Simulation summary

At the r2SCAN+U and HSE06 level, Sr2YNi2AlO7 (Ima2, no. 46) shows a highest electromechanical coupling k² in the thickness-shear mode of 0.9 %, a largest thin-film piezoelectric coefficient e31,f of 0.50 C/m² and a largest piezoelectric energy harvesting (PEH) figure of merit of 1.7 GPa.